DFT results

GGA-PBE predicts that KZnSb in P4/nmm has a magnetic moment of 0.00 Bohr magnetons per atom. r2SCAN meta-GGA predicts that CoCrO(PO4) in C2/c has a ΔHf of -2.14 eV/atom.